DFT results

BaRhSiH (P4/nmm) by r²SCAN -> net moment 0.00 μB per atom
LiPd3H4 (I4/mmm) by r²SCAN -> energy of formation -0.22 eV per atom
TbNi2Si2 (I4/mmm) by r²SCAN -> energy of formation -0.88 eV per atom
LaNb3S6 (0001) (P6322) by r²SCAN+rVV10 -> ionization potential 1.86 eV
HgTe5 (P3221) by r²SCAN+rVV10 -> bulk modulus 23 GPa
Y2ThRu6 (R-3m) by r²SCAN -> spin polarisation of the current, negative for the minority spin 9 %, lowest plasma frequency of any direction 1.80 eV, highest plasma frequency of any direction 2.87 eV, resistivity times mean free path 20.2 10⁻¹⁶ Ω m², resistivity times mean free path, along the best axis 16.8 10⁻¹⁶ Ω m², resistivity times mean free path, along the worst axis 33.7 10⁻¹⁶ Ω m²
TaNbNi6 (P4/mmm) by r²SCAN -> calculated band gap 0.00 eV
AuAlGeSe4 (I-4), temperature: 600, bands: hse06, carriers: holes, doping: 19 by phonons at Γ and the response to a field (r²SCAN) -> static permittivity, as AMSET was given it 12.2, polar phonon's effective energy 15 meV
orthorhombic tin(II) tungstate (010) by r²SCAN -> ionization potential 5.27 eV
Nd2Zn6Ge3 (P-62m) by anisotropic Eliashberg theory in r²SCAN -> superconducting temperature by anisotropic Eliashberg theory in r2SCAN 0.0 K
rhombohedral ferric fluoride by r²SCAN+U -> largest atomic moment 4.08 μB, magnetisation 0.00 T, lead of parallel spins over the best other order -135 meV per magnetic atom [observed: ordered moment = 4.45 μB (rhombohedral, for Fe, neutron diffraction), saturation magnetisation = 0.004 T (300 K, weak net moment of antiferromagnet)]
Mg15Ti2O14NF4 (P-3m1) by r²SCAN -> net moment 0.00 μB per atom
IrPSe (P213), wavelength: 430, thickness: 400, diameter: 20, bias: 0.8, gap: HSE06, bands: semilocal by HSE06, with r²SCAN's spin-orbit correction -> calculated band gap in the photodiode 2.19 eV
V2BeC2 (P63/mmc) by r²SCAN -> density 5.31 g/cm³, energy above competing phases 170 meV/atom, cohesive energy 6.05 eV/atom, states at Fermi level 0.51 per eV per atom
Ta8WRe3Au12 (Pm) by Meep, on r²SCAN -> wire-grid extinction ratio at 365 nm 29.4 dB, wire-grid transmittance at 365 nm 66 %
Cs3P7 (R3) by r²SCAN+rVV10 -> energy of formation -0.48 eV per atom